DFT results

EV93 predicts that Sc2GaAl2N5 (R3m) has a mean electronic relative permittivity of 8.039 and a long-wavelength refractive index (mean over directions) of 2.835.
r2SCAN meta-GGA predicts that In2ZrF6 (C2/m) (+1% uniaxial strain along [100]) (remark: doubtful: the cell may not be fully relaxed) has a mean electronic relative permittivity of 3.162.